ordered Mg2Si0.75Ge0.25O4 [Pm, No. 6] | OFR2 | mean electron mass: 0.44 electron masses
MgHfNi2Bi2(110) [I-42d, No. 122], 6.5 Å thick film | HISS (remark: doubtful: it includes the strain energy of another functional's geometry) | surface energy: 1.32 J/m²
Pt8Zn3 [C2/m] | r2SCAN meta-GGA | density: 17.80 g/cm³ | mean distance to the nearest neighbour: 2.700 Å | lattice constant a: 8.763 Å | lattice constant b: 3.857 Å | lattice constant c: 10.10 Å | β of the conventional cell: 106.2 °
Ti6Ir7Al16 [Fm-3m, No. 225], Mn(Ir) center (site 1 of 2), on 1 of 7 sublattice sites | PET-OMat-S (machine-learned potential) | substitution energy: 2.29 eV
CaGa4O7 [C2/c, No. 15], C(O) center (site 1 of 4), on 1 of 14 sublattice sites | GGA-PBEsol | net spin moment of the cell: 2 μB | largest spin moment on one atom: 1.012 μB
ordered W0.4Mo0.6S0.4Se1.6, freestanding sheet | r2SCAN meta-GGA | ionization potential: 5.57 eV
HgGeF6 [R-3, No. 148], In(Hg) center, on 1 of 4 sublattice sites | HSE06 hybrid DFT | theoretical widest gap near the Fermi level: 4.368 eV | theoretical gap between filled and empty levels: 0.000 eV
Hf2Sn3S9Se [Cm], sheet, 2 layers | rev-vdW-DF2 | ionization potential: 6.40 eV
In2GaSb3 [C2/m] | r2SCAN meta-GGA | density of states within about 0.4 eV of the Fermi level: 0.339 states/eV per atom
Bi2In2Sb2Te9, Sn(Bi) center in a sheet, on 1 of 4 sublattice sites | vdW-DF-cx (remark: doubtful: it includes the strain energy of another functional's geometry) | substitution energy: 0.07 eV
Pb2ZrSnO6 [R3] | BEEF-vdW | mean electron mass: 0.38 electron masses
MgSc2Sn [P4/mmm], neutral Mg-on-Sn antisite, 32-atom cell | r²SCAN+D3(BJ) | density of states within about 0.4 eV of the Fermi level: 0.883 states/eV per atom
Au2Cu [P-62m, No. 189], V(Cu)^× center (site 2 of 2), periodic cell with 27 atoms | GGA-PBEsol | density of states within about 0.4 eV of the Fermi level: 0.329 states/eV per atom
CsScMnBr6(11-20) [P312, No. 149], 13.6 Å thick film | r²SCAN+rVV10 | largest spin moment on one atom: 4.620 μB
cobalt (Co) [P6/mmm, No. 191], (0001) facet, 8.8 Å thick film | r2SCAN meta-GGA | work function: 4.87 eV [lab value: Co (P63/mmc): work function = 5.2 eV (single crystal, (0001) face, angle-resolved photoemission)]
Al4NP3 [R3m], (11-20) surface, 3.7 Å film | HISS | electron affinity: 3.31 eV